First-principles data

When Ba_Hf–Nb_Hf in m-HfO2 (charge -2, spin 1/2, about C1 symmetry, nucleus: O with 1 Hf at 1.99 Å, 1 Nb at 1.99 Å and 1 Ba at 2.55 Å, 1.99 Å from the atom with the most spin) is calculated with hybrid DFT (HSE06), the isotropic ¹⁷O hyperfine coupling a is 3.72 MHz, the axial ¹⁷O hyperfine coupling b (A∥ = a + 2b) is -5.64 MHz, the net spin on the atom (in its Voronoi cell) is 0.045 electrons and the net p spin on the atom (in its PAW sphere) is 0.011 electrons.
We ran DFT (r2SCAN) on V_O–H_i in cubic Y2O3 (charge +1, C1 symmetry, local vibrational mode: the highest of 3) (remark: the H fills the vacancy) and found that its share of the mode's kinetic energy (on the defect's H) is 0.98 and its angle of the motion from a ⟨111⟩ direction (for the defect's H) is 22 degrees.
We ran r²SCAN+rVV10//rev-vdW-DF2 on Ta(CH3)3Cl2 adsorbed on Si-terminated TaSi2(10-12) precovered with 3.9 N(CH3)2 per nm² (1.53 nm² cell) (remark: the same calculation in rev-vdW-DF2 missed its lab check on clean surfaces; it binds differently on the clean surface) and found that its change in adsorption energy from the clean surface (positive if weaker) is 0.70 eV.
When an added fluorine atom in amorphous Cu50Ta50 (in one cell, at the highest saddle of the easiest endless path, with nearby atoms Ta 2.12, Ta 2.17, Cu 2.27, Cu 2.32, Ta 2.34, Ta 2.66, Ta 2.72 Å away, without zero-point energy) is calculated with RPBE on rescaled r²SCAN geometries (remark: not checked against measurements; for H in metallic glasses such barriers are mostly above the measured ones; a learned potential made the glass), the activation energy of permeation (per atom, from F2 gas) is -0.51 eV and the activation energy of diffusion is 1.49 eV.
We ran DFT (r2SCAN) on a Zn atom (bonded to 6 O; 3.82 Å from the defect) at interstitial H (charge -1; as H on metal; nearest metals Ga at 1.7 Å, Zn at 1.8 Å, Ga at 2.2 Å, Zn at 3.0 Å and Ga at 3.1 Å) in non-crystalline Ga-Zn oxide of metal composition Ga:Zn = 2:1 (remark: such values missed their lab check; a learned potential made the glass; usually not the lowest form at this charge) and found that its quadrupole coupling C_Q of ⁶⁷Zn is 9.2 MHz and its field-gradient asymmetry η is 0.49.
We ran r²SCAN+rVV10 on the reaction WF6 → WF5* + F* (dissociative adsorption) on bare GaN(10-10) (0.99 nm² cell) (remark: the saddle covers only a later part of the step) and found that its W-N distance at the transition state (a bond that the reaction forms) is 1.92 Å, its F-Ga distance at the transition state (a bond that the reaction forms) is 1.80 Å, its W-F distance at the transition state (a bond that the reaction breaks) is 2.57 Å and its lower bound on the transition state's imaginary frequency is 84 cm-1.
When an O atom (bonded to 1 In, 1 Ga and 2 Zn; to 2 In, 1 Ga and 1 Zn without the defect; 3.13 Å from the defect) at an O vacancy (charge +2; the missing O was bonded to 1 In, 1 Ga and 1 Zn; nearest metals Zn at 1.8 Å, In at 2.3 Å, Ga at 2.5 Å, Ga at 3.5 Å and In at 4.0 Å) in low-density non-crystalline InGaZnO4 (mass density 5.24 g/cm³) is calculated with DFT (r2SCAN) (remark: not checked against measurements; a learned potential made the glass; includes a lasting rearrangement of the glass; without the cell's charged background, about 0.2 eV higher per unit of positive charge; with the core hole its sign may differ), the initial-state O 1s binding-energy shift (relative to its element's mean in the defect-free film) is 0.12 eV and the initial-state O 1s binding-energy shift (relative to the same atom without the defect) is -0.64 eV.
When transition state 1 of the Si(GeH3)2(OH)-GeH3 + NH2O⁻ reaction in water (Si–Ge scission, cluster model of SiGe) (3 further explicit waters, etchant at 1 mol/L, associative path; at this point: Si-O forms and H transfer) is calculated with B3LYP-D4/C-PCM, the Si-Ge distance (bond to the leaving group) is 2.396 Å, the magnitude of the imaginary frequency is 109 cm-1, the Si-O distance (forming bond) is 2.405 Å and the angle between the forming bond and the bond to the leaving group is 82 degrees.
We ran HSE06 on r²SCAN geometries on an O atom (bonded to 2 In and 1 Ga; to 3 In and 1 Ga without the defect; 1.56 Å from the defect) at an O vacancy (charge +2; the missing O was bonded to 2 In and 1 Ga; nearest metals Ga at 1.3 Å, In at 2.4 Å, In at 2.5 Å, Zn at 2.9 Å and In at 3.3 Å) in In-Ga-Zn oxide (amorphous, 10:1:1 metal atomic ratio) (remark: such values missed their lab check; a learned potential made the glass; includes a lasting rearrangement of the glass) and found that its quadrupole coupling C_Q of ¹⁷O is 4.29 MHz.
When a surface O atom (bonded to 2 Al; accepting an H bond from F, accepting an H bond from O; level with the adsorbate-free surface's top heavy atom) beside reacted atomic F (turned into HF (with H from the slab, with no bond to the surface)) on hydroxylated α-Al2O3 (0001) facet with bridge-bonded OH at a surface concentration of 15.3/nm² (surface concentration Γ = 0.73 nm⁻²) is calculated with HSE06 ΔSCF on r²SCAN+rVV10 geometries (remark: its lab check passed, but had no case like this; other products may be lower; less sure, as electrons probably drifted into a level that the hole pulls down; about the mean of a spin-split line), the core-level O 1s binding energy (from the vacuum level of the adsorbate-free surface, calibrated to one measured line) is 533.81 eV and the core-level O 1s binding-energy shift (relative to the substrate's own line) is -0.34 eV.
When the surface reaction CHCNH2* → CHCNH* + H* over θ-CuAl2(101) (Al/Cu termination) is calculated with optB88-vdW//rev-vdW-DF2 (remark: the same calculation in rev-vdW-DF2 missed its lab check; the surface itself rearranges), the activation barrier from the adsorbed reactant is 1.44 eV and the energy of the transition state relative to the gas-phase reactant is -1.11 eV.
We ran ωB97M(2) with measured sublimation enthalpies on the reaction 2 WOCl4(g) → W(s) + WO2Cl2(g) + 3 Cl2(g) (remark: the same calculation in ωB97M-V missed its lab check) and found that its reaction enthalpy at 298 K is 7.19 eV.
We ran r²SCAN-D4/SMD//B3LYP-D4 on OH⁻-induced cleavage of the Sn-O bond in the Sn(CH3)2(OH)-OSn(OH)2CH3 cluster model of a tin-oxo resist, in aqueous solution (3 more waters included explicitly, 1 mol dm⁻³ etchant, proceeds by hydrolysis) (remark: this method missed its lab check; rough, as its top isn't a saddle; the metal has fewer neighbors than in many solids, so may react far more easily than its film; the metal may hold too few waters; ωB97M-V's barriers on metals are below measured ones; forms with a further bridge, which can be much lower, were left out) and found that its Gibbs energy barrier at 25 °C (largest rise from the reactants or any minimum reached first) is 15.3 kJ/mol and its log10 of the Eyring rate per bond in s⁻¹ (25 °C, 1 mol/L of etchant) is 10.1.
We ran DFT (r2SCAN) on a Ga atom (bonded to 4 O; 2.12 Å from the defect) at an O vacancy with one H 4.0 Å away (charge -1; as H on metal; the missing O was bonded to 1 Ga and 2 Zn; the metals nearest to the vacant site are Zn at 1.4 Å, Zn at 1.7 Å, Ga at 2.1 Å, Ga at 3.1 Å and Zn at 3.2 Å) in non-crystalline Ga-Zn oxide of metal composition Ga:Zn = 1:2 (remark: not checked against measurements; a learned potential made the glass; metals trap two of the electrons, and in HSE06 such forms are almost never as stable as charge +1; without the cell's charged background, about 0.2 eV higher per unit of positive charge; with the core hole its sign may differ) and found that its initial-state Ga 1s binding-energy shift (relative to its element's mean in the defect-free film) is 0.19 eV and its initial-state Ga 1s binding-energy shift (relative to the same atom without the defect) is 0.50 eV.
We ran r²SCAN ΔSCF on r²SCAN+rVV10 geometries on a surface Zr atom (bonded to 6 O; 1.4 Å below the adsorbate-free surface's top heavy atom) beside intact adsorbed NH3 on monoclinic ZrO2(-111) hydroxylated to 4.5 bridged OH groups/nm² (surface concentration Γ = 0.75 nm⁻²) (remark: its lab check passed, but had no case like this; a bond of the surface opens; less sure for a transition metal in a compound) and found that its core-level Zr 3d5/2 binding-energy shift (relative to the substrate's own line) is 0.35 eV, its initial-state part of the Zr 3d5/2 shift (relative to the substrate's own line) is 0.25 eV and its final-state (screening) part of the Zr 3d5/2 shift (relative to the substrate's own line) is 0.10 eV.
We ran r²SCAN with a full core hole on an O atom (neighbours In at 2.11 Å (which has 5 O), In at 2.16 Å (5 O), In at 2.19 Å (6 O), In at 2.31 Å (6 O); 2.42 Å from the defect) at an O vacancy (charge 0; the missing O was bonded to 4 In; nearest metals In at 2.0 Å, In at 2.0 Å, In at 2.5 Å, In at 2.6 Å and In at 3.3 Å) in non-crystalline In-Zn oxide of metal composition In:Zn = 2:1 (1 eV broadening, energies calibrated against the measured ZnO peak) (remark: not checked against measurements; a learned potential made the glass; it may ionize in a larger cell; includes a lasting rearrangement of the glass) and found that its peak cross-section of the O K-edge absorption (1st of 3 peaks) is 0.92 Mb, its peak cross-section of the O K-edge absorption (2nd of 3 peaks) is 0.68 Mb and its peak cross-section of the O K-edge absorption (3rd of 3 peaks) is 0.84 Mb.
When *CH2CHCCH → *CH2CHCC + *H on Ni2Al3(10-11) (Al-terminated) is calculated with rev-vdW-DF2, the C-H distance in the transition state (breaking bond) is 1.95 Å, the magnitude of the transition state's imaginary frequency (rigid slab) is 638 cm-1, the net Bader charge on the adsorbate in the transition state is -3.36 e and the zero-point correction to the forward barrier is -0.16 eV.
We ran r²SCAN+rVV10 on the reaction O-SiMe2Cl* + O3 → O-SiMeCl(OOOMe)* (oxidant's insertion; following O-H* + SiMe2Cl2 → O-SiMe2Cl* + HCl; the grafted Si is bonded to one O of the surface) on low-cristobalite SiO2(101) with 4.9 single silanol groups per square nanometre (cell cross-section 1.63 nm² parallel to the surface) and found that its length of the new Si-O bond in the product is 1.66 Å and its length of the new C-O bond in the product is 1.43 Å.
We ran r²SCAN+rVV10 on the reaction N-Ti(NMe2)3* + NH3 + NH3 → N-Ti(NH2)(NMe2)2* + HNMe2 + NH3 (co-reactant's ligand exchange; following N-H* + Ti(NMe2)4 → N-Ti(NMe2)3* + HNMe2; the grafted Ti is bonded to one NH of the surface) on β-Si3N4(0001) with 6.0 NH2 and 6.0 NH per nm² (1.50 nm² cell) and found that its zero-point correction to the activation barrier (from the adsorbed state) is -0.11 eV, its zero-point correction to the transition-state energy (relative to the separated reactants) is 0.08 eV, its zero-point correction to the co-adsorption energy of both molecules before reaction is 0.20 eV and its zero-point correction to the reaction energy (from the separated reactants to the separated products) is 0.07 eV.
We ran LAK ΔSCF on r²SCAN geometries on a Zn atom (neighbours O at 1.99, 2.01 and 2.06 Å; H at 1.56 Å; nearest metal Zn at 2.88 Å; 1.56 Å from the defect) at interstitial H (charge -1; as H on metal; nearest metals Zn at 1.6 Å, Zn at 2.4 Å, Zn at 2.4 Å, Zn at 2.7 Å and Zn at 3.2 Å) in non-crystalline In-Zn oxide of metal composition In:Zn = 1:3 (remark: not checked against measurements; a learned potential made the glass; usually not the lowest form at this charge; includes a lasting rearrangement of the glass; without the cell's charged background, about 0.2 eV higher per unit of positive charge) and found that its core-level Zn 2p binding-energy shift (relative to its element's mean in the defect-free film) is 0.26 eV.
We ran r²SCAN with HSE06 band edges on Ca_Ta in orthorhombic Ta3N5 (at the 4c position, 6 × N at ⟨d⟩ = 2.08 Å, Δμ = 0 for every species exchanged, relative to its elemental phase) (remark: a lower state may be missing; not checked against measurements) and found that its formation energy with Fermi level in mid gap is 3.57 eV and its most stable charge with Fermi level in mid gap is -3 e.
We ran LAK on r²SCAN+rVV10 geometries on heavily As-doped γ-InSe (R3m), [As] = 3.4×10²⁰ cm⁻³ (2% of Se sites) (bulk, neutral dopants in a periodic supercell, site with 3 In neighbors below the layer midplane (along z), pristine r2SCAN+rVV10 lattice constants, 3m site symmetry, SOC neglected) (remark: not checked against measurements; another form is close in energy, and other methods may prefer it) and found that its Fermi level below the valence band edge (undoped host with as many holes in jellium) is 0.237 eV.
We ran r²SCAN with HSE06 band edges on Rh on Sc's site in cubic Sc2O3 (Ia-3) (on the 8a site with 6 O neighbours at a mean 2.12 Å) and found that its zero phonon line (electron capture at charge +1) is 3.89 eV, its relaxation energy (electron capture at charge +1) is 0.74 eV, its mean phonon energy (electron capture at charge +1) is 75 meV, its lower bound on the Huang Rhys factor (electron capture at charge +1) is 9.8, its classical barrier to nonradiative capture (electron capture at charge +1) is 3.35 eV and its emission width at 300 K (electron capture at charge +1) is 0.59 eV.
We ran DFT (r2SCAN) on Zn2SnO4 (P4122) with Mo on 3.12% of the Zn sites (7.7×10²⁰ cm⁻³) (periodic array of neutral dopants, site beside 6 O, at the undoped r2SCAN lattice) (remark: the same calculation in HSE06 missed its lab check) and found that its change from spin-orbit coupling in the optical effective mass (undoped host with as many electrons in rigid bands) is 0.0 %.